RPBE//rev-vdW-DF2 predicts that C₂H₅ on the Al-terminated (10-11) surface of Ni₂Al₃ (remark: the same calculation in rev-vdW-DF2 missed its lab check) has a ΔE_form (ref. CH₄(g) and H₂(g)) of 1.04 eV.

rev-vdW-DF2 gives NH₂ on NH-precovered Rh(211) (9.4 NH/nm²) (periodic surface cell of 1.07 square nanometres) (remark: this method missed its lab check on clean surfaces) a ΔE_form (ref. NH₃(g) and H₂(g)) of -0.11 eV and an adsorption energy relative to that on the clean surface (positive = destabilized) of 0.88 eV.

rev-vdW-DF2 predicts that PF₂(ads) on CoSi₂(110) with Co/Si termination (remark: this method missed its lab check) has a formation energy w.r.t. HF(g) + PH₃(g) + H₂(g) of -1.65 eV.

HSE06 predicts that O vacancy near the amorphous La₂O₃/amorphous SiO₂ interface (1.5 Å into a-La₂O₃ from interface 2, 4 La neighbors (EF = E_VBM of a-La₂O₃, μ set by O₂ molecules)) (remark: one site in one model; a nearby site is lower; a lower state of another sort isn't counted; not converged with the cell's size; not checked against measurements) has a ΔHf (q = +1) of 2.49 eV.